α-Sn (Fd-3m, no. 227), -1% equibiaxial strain in (110) | HSE06 | density of electronic states g(E) within roughly 0.2 eV on either side of the Fermi level 0.010 states/eV per atom | strain energy per atom 2.078 meV per atom | mean in-plane normal stress in the tension-positive convention -0.964 GPa
Nb3W5 (P4/mmm, no. 123) | HSE06 | density of electronic states g(E) within roughly 0.2 eV on either side of the Fermi level 0.408 states/eV per atom
TaRu2Si (P4/mmm, no. 123) | LDA | density of electronic states g(E) within roughly 0.2 eV on either side of the Fermi level 0.631 states/eV per atom | Fermi-surface average of vF 4.649 10⁵ m/s
Ca2Cu3Sb (R-3m, no. 166), in the unit cell of Ca2Pd3Sb | TM | density of electronic states g(E) within roughly 0.2 eV on either side of the Fermi level 0.509 states/eV per atom